Calculated properties

DFT-PBEsol predicts that orthorhombic ruthenium diboride (-1% uniaxial deformation along [001]) (remark: without LO-TO splitting) has a highest zone-center phonon frequency of 823 cm-1. DFT-PBE gives AlScYN$_{3}$ (#156) a lattice constant a of 3.209 Å, a lattice constant c of 7.772 Å, a density of 4.859 g/cm³, a mean distance to the nearest neighbour of 2.230 Å, a shortest distance from Y to its first shell of neighbours of 2.360 Å and a longest distance from Y to its first shell of neighbours of 2.363 Å.